Computed values

Compound  Symmetry  System  Theory  Remark  Result
α-Ti  P63/mmc  -  r2SCAN+SOC  not checked against measurements; the lattice has imaginary phonons at 295 K in one or more functionals  a-axis ρ₀λ figure of merit in the constant-mean-free-path approximation 12.9 ×10⁻¹⁶ Ω m²; ρ₀λ product along c (constant mean free path approximation) 10.4 ×10⁻¹⁶ Ω m²; product of bulk resistivity and electron mean free path, averaged over current directions, with constant mean free path 11.9 ×10⁻¹⁶ Ω m²
self-trapped holes (a peroxide at charge +2) in amorphous In-Ga oxide (In:Ga = 2:1)  -  on atoms within a few Å of an O site at the top of the valence band, originally bonded to Ga at 1.82 Å, In at 2.11 Å, In at 2.25 Å  DD-PBE0  a learned potential made the glass; not checked against measurements, and a related check on crystals missed; a single hole may be bound too weakly; one site in one model  effective correlation energy U -0.59 eV